bcc Mo bicrystal containing interstitial H at an asymmetric Σ75 boundary, (3 $\bar{4}$ 0)∥(2 $\bar{1}$1 10), misoriented by 52.2°, rank 190 among 210 sites, lowest MLIP energy first, solute density 0.67 nm⁻² by GGA-PBEsol (remark: not checked against measurements) => segregation energy from its most stable site in bulk Mo (negative if bound) -0.08 eV
Nb diffusion along the coincidence interface of Mo(110) with Ti-terminated TiN(111), domain-matched at 14:13 surface unit cells, 0.8° twist, TiN carrying strains of 0.2% and -2.7% by r²SCAN (remark: this method missed its lab check; an idealized interface) => segregation energy from its most stable site in bulk Mo (negative if bound) 0.07 eV